First-principles data

Crystal	Space group	System	Theory	Remark	Computed VBM–CBM gap [eV]	experimental value
GaBiTe3	-	2D form	rSCAN	-	0.3	-
SnCaSe2Te	-	2D form, on the lattice of PbSnSe2Te	r2SCAN	-	0.0	-
Ge2Si3	Imm2	+1% uniaxial strain along [001], other dimensions held	GFN1-xTB (tight binding)	-	0.2	-
Ga3NO3	R-3m	-	PBE+D3(BJ)	-	1.7	-
lithium tungsten oxide (Li2WO4)	#227	-	PBEsol	-	4.7	Li2WO4 (R-3): optical gap = 4.1 eV (direct allowed Tauc fit, UV-Vis Kubelka-Munk Tauc plot)
BiAuSbCl	#160	at 1 GPa	PBE	-	0.7	-
SnCdMgGeO6	#146	-	LDA	-	1.9	-
Mn2Sc2N3Cl3	#187	-	PBE+U	-	0.0	-
MgB2H8	P42nm	+0.5% biaxial strain in the (100) plane	HSE06@PBE	-	6.6	-
TlMnF3	Pm-3m	-	PBE	not the ground state	1.2	-
Ga3PAs2	P3m1	+1.12% shear strain between [1-100] and [0001]	HSE06@PBE	-	1.6	-
GeSc2Se2Te2	#119	-	revPBE	doubtful: so small a gap may close between the k-points	0.1	-